DFT results

Q: What does SCAN+rVV10 give for neutral V(Ag) (5-fold site) in Ba2AuAg3Sn4 in P-4m2, no. 115 (30-atom cell, from the pure elements) (remark: doubtful: it includes the strain energy of another functional's geometry)?
A: The E_f is 0.86 eV.

Task: estimate the r2SCAN meta-GGA result for neutral Sb(Ti) in TiV5Sb2 in P-4m2, no. 115 (32-atom cell, from the pure elements).
Answer: E_f 2.79 eV

Q: What does HSE06 hybrid DFT give for a neutral Se vacancy (site 2 of 2) in La6PtSe3S2 in P-1 (36-atom cell, from the pure elements) (remark: doubtful: it includes the strain energy of another functional's geometry)?
A: The E_f is 4.86 eV.

Task: estimate the vdW-DF-cx result for neutral Vac(V) in V2Al in I4/mmm, no. 139 (27-atom cell, Al-rich) (remark: doubtful: it includes the strain energy of another functional's geometry).
Answer: E_f 2.10 eV

Q: What does MACE-MPA-0 (machine-learned potential) give for neutral V(Ba) in Ba2As in Fm-3m, no. 225 (24-atom cell, As-rich)?
A: The E_f is -1.04 eV.

Task: estimate the r2SCAN+SOC result for neutral Sc(Pd) (next to 3 Al, 6 Pd and 5 Sc) in Sc2Pd3Al in P-3m1, no. 164 (48-atom cell, from the pure elements) (remark: doubtful: it includes the strain energy of another functional's geometry).
Answer: E_f 2.14 eV

Q: What does GAM give for neutral Mg(Pd) in Mg10LaPd2 in P-1, no. 2 (26-atom cell, from the pure elements) (remark: doubtful: it includes the strain energy of another functional's geometry)?
A: The E_f is 0.76 eV.

Q: What does GGA-PBEsol give for a neutral Si vacancy (site 1 of 2) in CaZnSi2N4 in I-4 (40-atom cell, from the pure elements)?
A: The E_f is 9.00 eV.

Q: What does HSE06 hybrid DFT give for neutral S(Se) in Ba2Cu2SSe2 in C2/m, no. 12 (28-atom cell, from the pure elements)?
A: The E_f is 0.07 eV.

Q: What does vdW-DF-cx give for neutral V(Co) in BaFeCoP2 in I-4m2, no. 119 (25-atom cell, from the pure elements) (remark: doubtful: it includes the strain energy of another functional's geometry)?
A: The E_f is 1.94 eV.

Q: What does HSE06 hybrid DFT give for a neutral N vacancy in InAl2BN4 in P-42m (32-atom cell, from the pure elements)?
A: The E_f is 2.62 eV.

Q: What does r2SCAN meta-GGA give for neutral V(Ga) in PbGaBO4 in Pnma, no. 62 (28-atom cell, from the pure elements)?
A: The E_f is 10.12 eV.

Task: estimate the vdW-DF-cx result for neutral V(Se) in AgPbSeF in P4/nmm, no. 129 (32-atom cell, from the pure elements) (remark: doubtful: it includes the strain energy of another functional's geometry).
Answer: E_f 2.18 eV

Q: What does GGA-PBEsol give for neutral Ga(Zn) in Mg3ZnGa4 in P-1, no. 2 (32-atom cell, from the pure elements)?
A: The E_f is -0.11 eV.

Task: estimate the r2SCAN meta-GGA result for neutral Si(i) in Mg15Si in P-6m2, no. 187 (48-atom cell, Si-rich).
Answer: E_f 0.71 eV

Q: What does revTPSS give for neutral V(Si) (site 3 of 9) in Ge7Si9 in Cm, no. 8 (48-atom cell, Si-rich) (remark: doubtful: it includes the strain energy of another functional's geometry)?
A: The E_f is 2.80 eV.